First-principles data

formula & space group & case & functional & remark & ΔE_f [eV] \\
\hline
LaTl5S4 & P-1 & neutral S vacancy (next to 2 La and 4 Tl), 30-atom cell, from the pure elements & MACE-MPA-0 (machine-learned potential) & - & 2.32 \\
Ca3Mg3In8 & No. 12 & neutral vacant Mg site (next to 6 In and 2 Mg), pure-element reservoirs, 28-atom supercell & HSE06 & doubtful: it includes the strain energy of another functional's geometry & 0.43 \\
ZrSe2 (zirconium diselenide) & No. 194 & neutral vacant Zr site (site 2 of 2), supercell of 36 atoms, under selenium-rich conditions & MACE-MPA-0+D3(BJ) (machine-learned potential) & doubtful & 1.14 \\
CdZnSeTe & No. 24 & neutral vacant Te site (site 2 of 2), pure-element reservoirs, 32-atom supercell & HSE06 & - & 2.92 \\
Y3Sc4AlN8 & No. 3 & neutral vacant N site (next to 1 Al, 4 Sc and 1 Y), pure-element reservoirs, 32-atom supercell & PBEsol & doubtful & 3.09 \\
LiTl2GaF6 & P-3m1 & neutral Li interstitial, 30-atom cell, from the pure elements & MACE-MPA-0 (machine-learned potential) & - & -1.56 \\
Ti6ZnAs2 & No. 157 & neutral vacant As site, pure-element reservoirs, 54-atom supercell & r²SCAN+SOC & doubtful: it includes the strain energy of another functional's geometry & 4.61 \\
SnGe7 & No. 6 & neutral vacant Ge site (site 9 of 14), supercell of 32 atoms, under germanium-rich conditions & r²SCAN & doubtful: a label or description may not fit the structure that was computed & 1.77 \\
Mg2NbRh4In & No. 123 & neutral vacant Rh site, pure-element reservoirs, 32-atom supercell & HSE06 & doubtful: it includes the strain energy of another functional's geometry & 2.54 \\
1:2 ordered perovskite barium cobalt tantalate & - & neutral vacant O site (next to 2 Ta), pure-element reservoirs, 30-atom supercell & r²SCAN & - & 6.50 \\
In3GeO6 & Cmc21 & neutral Ge-on-In antisite (5-fold site), 40-atom cell, from the pure elements & LAK & doubtful: it includes the strain energy of another functional's geometry & 0.91 \\
ScRh6Ga5 & C2/m & neutral Sc-on-Rh antisite (next to 7 Ga, 6 Rh and 1 Sc), 36-atom cell, from the pure elements & r²SCAN & - & 1.10 \\